bare (100) face of TiN, reaction HfCp2Cl2 → C10H9Cl2Hf* + H* (by C-H scission, with the H going to the surface's N; HfCp2Cl2 = dichlorobis(cyclopentadienyl)hafnium), 1.16 nm² cell, gas at 10 Pa; transition-state theory on rev-vdW-DF2//r²SCAN+rVV10 (remark: this method missed its lab check on sticking probabilities; the product can fall back, so it assumes a further step that takes 1 s; with estimated vibrations); lg(r_net / s⁻¹) per site, competing pathways excluded, T = 150 °C: -8.6; lg(r_net / s⁻¹) per site, competing pathways excluded, T = 250 °C: -9.6; lg(r_net / s⁻¹) per site, competing pathways excluded, T = 350 °C: -10.2; lg(r_net / s⁻¹) per site, competing pathways excluded, T = 450 °C: -10.6